Simulation summary

When cubic PdIn intermetallic [Pm-3m] is calculated with r2SCAN, the density of states within about 0.2 eV of the Fermi level is 0.310 states/eV per atom and the mean Fermi velocity is 11.50 10⁵ m/s.
We ran PBEsol on ZrTaAl2 [P4/mmm] and found that its density of states within about 0.2 eV of the Fermi level is 0.557 states/eV per atom, its shear modulus (Hill average) is 64.92 GPa, its Young's modulus (Hill average) is 168.1 GPa, its elastic constant C11 is 251.2 GPa, its elastic constant C12 is 62.54 GPa and its elastic constant C13 is 103.9 GPa.
We ran PBE on Nb2CGa MAX phase [P63/mmc] and found that its density of states within about 0.2 eV of the Fermi level is 0.426 states/eV per atom.
We ran PBEsol on B2 AuZn [Pm-3m] (at 10 GPa) and found that its density of states within about 0.2 eV of the Fermi level is 0.230 states/eV per atom, its mean Fermi velocity is 14.65 10⁵ m/s, its Drude plasma energy (mean over directions) is 9.697 eV and its resistivity times mean free path, ρλ (mean over directions) is 7.894 10⁻¹⁶ Ω m².
When hcp Tl is calculated with PBE, the density of states within about 0.2 eV of the Fermi level is 0.462 states/eV per atom and the mean Fermi velocity is 10.53 10⁵ m/s.
We ran PBE on rhombohedral scandium carbide (Sc2C) [R-3m] (keeping the Y2C lattice) and found that its density of states within about 0.2 eV of the Fermi level is 1.310 states/eV per atom and its mean Fermi velocity is 1.848 10⁵ m/s.
We ran PBE on hcp Mg [P63/mmc] and found that its density of states within about 0.2 eV of the Fermi level is 0.388 states/eV per atom.
When α-Zr (uniaxial [11-20] strain of +2.4%) is calculated with r2SCAN, the density of states within about 0.2 eV of the Fermi level is 0.867 states/eV per atom, the Drude plasma energy (mean over directions) is 4.079 eV, the resistivity times mean free path, ρλ (mean over directions) is 14.22 10⁻¹⁶ Ω m², the energy relative to the unstrained cell is 4.072 meV/atom and the uniaxial stress, positive in tension is 2.304 GPa.
We ran PBEsol on cubic LiPtIn2 intermetallic [Fm-3m] and found that its density of states within about 0.2 eV of the Fermi level is 0.251 states/eV per atom, its mean Fermi velocity is 10.83 10⁵ m/s, its shear modulus (Hill average) is 35.43 GPa, its Young's modulus (Hill average) is 95.00 GPa, its elastic constant C11 is 119.3 GPa and its elastic constant C12 is 89.45 GPa.
We ran WC on cubic B1 P1 [Fm-3m] and found that its density of states within about 0.2 eV of the Fermi level is 0.382 states/eV per atom and its mean Fermi velocity is 11.00 10⁵ m/s.
When B2 CuPd is calculated with optB88-vdW (remark: doubtful), the density of states within about 0.2 eV of the Fermi level is 0.678 states/eV per atom.
When NaCl-type InTe (under an applied pressure of 6 GPa) is calculated with PBE, the density of states within about 0.2 eV of the Fermi level is 0.405 states/eV per atom and the mean Fermi velocity is 11.20 10⁵ m/s.
We ran PBEsol on rocksalt ScAs [Fm-3m] (biaxially strained by -1% in the (001) plane) and found that its density of states within about 0.2 eV of the Fermi level is 0.138 states/eV per atom, its Drude plasma energy (mean over directions) is 3.220 eV, its Drude plasma energy (in the basal plane) is 3.234 eV, its Drude plasma energy (along c) is 3.191 eV, its resistivity times mean free path, ρλ (mean over directions) is 35.72 10⁻¹⁶ Ω m² and its resistivity times mean free path, ρλ (in the basal plane) is 35.43 10⁻¹⁶ Ω m².
When tetragonal tantalum titanium carbide (TaTiC2) [P-4m2] (keeping the TaSiC2 lattice) is calculated with r2SCAN, the density of states within about 0.2 eV of the Fermi level is 0.309 states/eV per atom and the mean Fermi velocity is 6.043 10⁵ m/s.
We ran r2SCAN on shandite Ni3Sn2S2 and found that its density of states within about 0.2 eV of the Fermi level is 0.438 states/eV per atom.
When alpha-Hf is calculated with r2SCAN, the density of states within about 0.2 eV of the Fermi level is 0.672 states/eV per atom and the mean Fermi velocity is 4.256 10⁵ m/s.
When AlIrAgCu [P3m1] is calculated with r2SCAN, the density of states within about 0.2 eV of the Fermi level is 0.381 states/eV per atom, the mean Fermi velocity is 7.075 10⁵ m/s, the shear modulus (Hill average) is 66.76 GPa, the Young's modulus (Hill average) is 176.1 GPa, the elastic constant C11 is 277.4 GPa and the elastic constant C12 is 117.7 GPa.
We ran PBE on CsCl-type RhMg (remark: doubtful) and found that its density of states within about 0.2 eV of the Fermi level is 0.687 states/eV per atom and its mean Fermi velocity is 5.541 10⁵ m/s.
We ran LDA on Heusler NbRu2Al (under an applied pressure of 6 GPa) and found that its density of states within about 0.2 eV of the Fermi level is 0.094 states/eV per atom.
When Ba2N [R-3m] (+3% biaxial strain in the (0001) plane, other dimensions held) is calculated with optB88-vdW, the density of states within about 0.2 eV of the Fermi level is 0.523 states/eV per atom, the mean Fermi velocity is 3.165 10⁵ m/s and the mean in-plane stress, positive in tension is 2.150 GPa.
When rhombohedral nickel tin phosphide (Ni3Sn2P2) [R-3m] is calculated with PW91, the density of states within about 0.2 eV of the Fermi level is 0.572 states/eV per atom.
We ran LAK on ScAuAl [P63mc] and found that its density of states within about 0.2 eV of the Fermi level is 0.450 states/eV per atom.
We ran PBEsol+SOC on A15 Ti3Hg [Pm-3n] and found that its density of states within about 0.2 eV of the Fermi level is 0.829 states/eV per atom.
We ran PBEsol on tetragonal NbMoRhAl intermetallic [P4mm] and found that its density of states within about 0.2 eV of the Fermi level is 0.821 states/eV per atom, its mean Fermi velocity is 2.841 10⁵ m/s, its Drude plasma energy (mean over directions) is 4.212 eV, its Drude plasma energy (in the basal plane) is 4.591 eV, its Drude plasma energy (along c) is 3.329 eV and its resistivity times mean free path, ρλ (mean over directions) is 10.02 10⁻¹⁶ Ω m².
When tetragonal C3 Si2 W1 [I-4m2] is calculated with LDA, the density of states within about 0.2 eV of the Fermi level is 0.526 states/eV per atom.
When tetragonal osmium oxide (OsO2) [P42/mnm] (biaxially strained by +1% in the (001) plane) is calculated with PBE, the density of states within about 0.2 eV of the Fermi level is 0.486 states/eV per atom.
When gray tin (Sn) (uniaxial [111] strain of +1%) is calculated with r2SCAN, the density of states within about 0.2 eV of the Fermi level is 0.034 states/eV per atom, the energy relative to the unstrained cell is 0.847 meV/atom and the uniaxial stress, positive in tension is 0.745 GPa.
We ran LDA on Heusler ScNi2Ga and found that its density of states within about 0.2 eV of the Fermi level is 0.575 states/eV per atom, its mean Fermi velocity is 4.845 10⁵ m/s, its shear modulus (Hill average) is 57.35 GPa, its Young's modulus (Hill average) is 154.0 GPa, its elastic constant C11 is 210.8 GPa and its elastic constant C12 is 139.7 GPa.
We ran r2SCAN on Nb2C [P-3m1] and found that its density of states within about 0.2 eV of the Fermi level is 0.334 states/eV per atom, its mean Fermi velocity is 3.440 10⁵ m/s, its Drude plasma energy (mean over directions) is 3.137 eV, its Drude plasma energy (in the basal plane) is 3.028 eV, its resistivity times mean free path, ρλ (mean over directions) is 25.20 10⁻¹⁶ Ω m² and its resistivity times mean free path, ρλ (in the basal plane) is 26.74 10⁻¹⁶ Ω m².
When tetragonal C1 N2 Nb1 Ti2 [I4mm] (keeping the Ti2VCN2 lattice) is calculated with r2SCAN, the density of states within about 0.2 eV of the Fermi level is 0.285 states/eV per atom, the Drude plasma energy (mean over directions) is 7.309 eV, the Drude plasma energy (in the basal plane) is 8.392 eV, the Drude plasma energy (along c) is 4.406 eV, the resistivity times mean free path, ρλ (mean over directions) is 7.606 10⁻¹⁶ Ω m² and the resistivity times mean free path, ρλ (in the basal plane) is 5.964 10⁻¹⁶ Ω m².
When cubic TiWIrAl intermetallic [F-43m] is calculated with PBEsol, the density of states within about 0.2 eV of the Fermi level is 1.026 states/eV per atom, the mean Fermi velocity is 3.239 10⁵ m/s, the shear modulus (Hill average) is 84.77 GPa, the Young's modulus (Hill average) is 226.0 GPa, the elastic constant C11 is 297.7 GPa and the elastic constant C12 is 189.8 GPa.
We ran MS2 on Pb [Fm-3m] and found that its density of states within about 0.2 eV of the Fermi level is 0.489 states/eV per atom and its mean Fermi velocity is 14.49 10⁵ m/s.